First-principles data

P substituting for S (site 3 of 3) in Ag2GaS3 (Cc) (1 in 24) was studied in TM, where its electronic DOS in a window of about ±0.4 eV centered on the Fermi energy equals 0.540 states/eV per atom.

Within HSE12, a Si<sub>Ga</sub> center in Ga<sub>2</sub>ScZn<sub>2</sub> (I4/mmm, #139) (site fraction 1/10) is found to have an electronic DOS in a window of about ±0.4 eV centered on the Fermi energy of 0.184 states/eV per atom.

A neutral V<sub>Ag</sub> center in Ag<sub>2</sub>BaMg<sub>6</sub> (P4/mmm, #123) (36-atom supercell) was studied in hybrid DFT (HSE06), where its electronic DOS in a window of about ±0.4 eV centered on the Fermi energy equals 0.446 states/eV per atom.

Within DFT (r2SCAN), Ag<sub>6</sub>Au<sub>3</sub>Ni<sub>2</sub>Rh (Cmmm, #65) is found to have an electronic DOS in a window of about ±0.4 eV centered on the Fermi energy of 0.891 states/eV per atom, a shear modulus (VRH average) of 35.01 GPa, a polycrystalline Young's modulus (Hill) of 96.67 GPa, an alloy formation enthalpy from the P4/mmm parent compounds Ag<sub>2</sub>NiAu and Ag<sub>2</sub>RhAu of 6.635 meV per atom, a ν<sub>VRH</sub> of 0.381 and a v<sub>L</sub> (polycrystal) of 3.782 km/s.